First-principles data

Q: What does r2SCAN give for orthorhombic VFe₃B₄ (#59) (remark: the magnetic order is undecided)?
A: The magnetic moment is 0.75 μB per atom.